Ba2InSbSe5 [Cmc21]
functional: r2SCAN+SOC
remark: The undoped crystal's own electrons and holes change the coefficient by 10 μV/K or more up to 10¹⁸ per cm³ at 900 K, and the second set's often at heavier doping and lower temperature too. Those values hang on the gap, and on giving electrons and holes the same relaxation time. r2SCAN usually makes a gap too narrow. HSE06 gives these bands a gap of 1.45 eV
undoped Seebeck coefficient with scattering by density of states (600 K): -853 μV/K
undoped Seebeck coefficient with scattering by density of states (900 K): -541 μV/K

YInTeSe [R3m], at 300 K
functional: r2SCAN+rVV10
lattice thermal conductivity within one 100 nm grain (a): 0.87 W/(m K)
lattice thermal conductivity within one 100 nm grain (b): 0.87 W/(m K)
lattice thermal conductivity within one 100 nm grain (c): 0.44 W/(m K)

InS [#194]
functional: r2SCAN+rVV10
calculated least direct gap: 1.17 eV
observed: InS (β, orthorhombic): smallest direct gap = 2.58 eV

Cs2K2TeO5 [#136]
functional: HSE06
electronic permittivity: 2.84
refractive index: 1.68
birefringence: 0.044
reflectance below the gap: 0.065
electronic polarisability: 18.4 Å³ per formula unit

InGaSeS [#164]
functional: HSE06
electronic permittivity: 6.32
refractive index: 2.51
birefringence: 0.261
reflectance below the gap: 0.186
electronic polarisability: 15.6 Å³ per formula unit

RuSbO4 [#14], at 600 K
functional: r²SCAN
lattice thermal conductivity: 17 W/(m K)
isotopically pure lattice thermal conductivity: 18 W/(m K)
lattice thermal conductivity in 100 nm grains: 11 W/(m K)
lattice thermal diffusivity: 5.2 mm²/s
isochoric heat capacity: 3.36 MJ/(m³ K)
heat capacity weighted anharmonic linewidth percent of frequency: 1.5

YAl2Si2 [P-3m1]
functional: r²SCAN
plasma energy: 4.7 eV
root mean square Fermi speed: 0.75 ×10⁶ m/s
coupling weighted logarithmic mean phonon energy: 21 meV
coupling weighted root mean square phonon energy: 28 meV
lambda times mean square phonon energy: 220 meV²
phonon energy below which half of lambda lies: 21 meV

MgBeSe2 [#8], at 600 K
functional: r²SCAN
lattice thermal conductivity: 8.0 W/(m K)
isotopically pure lattice thermal conductivity: 8.3 W/(m K)
lattice thermal conductivity in 100 nm grains: 5.2 W/(m K)
lattice thermal diffusivity: 4.3 mm²/s
isochoric heat capacity: 1.87 MJ/(m³ K)
heat capacity weighted anharmonic linewidth percent of frequency: 2.0

MgMn2(BO3)2 [#148]
functional: r2SCAN+U
mean phonon frequency (Mg): 323 cm-1
mean phonon frequency (Mn): 186 cm-1
mean phonon frequency (B): 893 cm-1
mean phonon frequency (O): 495 cm-1

A15 Zr3Au [Pm-3n]
functional: r²SCAN
mean linear thermal expansion (100 K): 6.8 ppm/K
mean linear thermal expansion (200 K): 8.4 ppm/K
mean linear thermal expansion (300 K): 8.8 ppm/K
mean linear thermal expansion (400 K): 9.0 ppm/K
mean linear thermal expansion (500 K): 9.1 ppm/K
mean linear thermal expansion (700 K): 9.2 ppm/K

CaAgBi [#194], hole transport
functional: HSE06+SOC
highest power factor over relaxation time (300 K): 0.92 ×10¹⁰ W/(m K² s)
highest power factor over relaxation time (600 K): 4.0 ×10¹⁰ W/(m K² s)
highest power factor over relaxation time (900 K): 8.7 ×10¹⁰ W/(m K² s)

BiRh3O6 [#65]
functional: r²SCAN
remark: without LO-TO splitting
highest zone-center phonon: 665 cm⁻¹